{"compound": "β-gallia", "system": "F substituting for O complexed with Li substituting for Ga (FO–LiGa), charge 0, spin 1/2, on the Ga site with 4 O at a mean 1.84 Å and the O site with 3 Ga at a mean 1.91 Å, about C1 symmetry, nucleus: Ga with 6 O at 1.92 to 2.08 Å, 2.02 Å from the atom with the most spin", "method": "hybrid DFT (HSE06)", "remark": "the isotropic part lacks core polarization", "A_iso(⁶⁹Ga) [MHz]": -55.2, "dipolar hyperfine coupling T(⁶⁹Ga) (A∥ = A_iso + 2T) [MHz]": -0.43}
{"compound": "gallium(III) nitride", "system": "Fe substituting for Ga complexed with S substituting for N (FeGa–SN), charge +1, spin 5/2, about C3v symmetry, nucleus: Ga with 4 N at 1.94 to 1.96 Å, 3.23 Å from the atom with the most spin, mean of 6 alike", "method": "hybrid DFT (HSE06)", "remark": "the isotropic part lacks core polarization", "A_iso(⁶⁹Ga) [MHz]": 7.40, "dipolar hyperfine coupling T(⁶⁹Ga) (A∥ = A_iso + 2T) [MHz]": 1.14}